Simulation summary

Compound	Space group	Theory	Transverse acoustic velocity vT in polycrystalline form [km/s]	Debye temperature from elastic constants [K]
Ag5Pd3Al	Imm2	MACE-MPA-0 (machine-learned potential)	1.795	236.0
MnFe2PtNi4	Amm2	MACE-MPA-0 (machine-learned potential)	2.857	413.8
Ta6Cu3Pd	Amm2	PET-MAD-S 1.6 (machine-learned potential)	1.875	250.4
Rh2Ir3Pt3	C222	MACE-MPA-0 (machine-learned potential)	2.693	366.1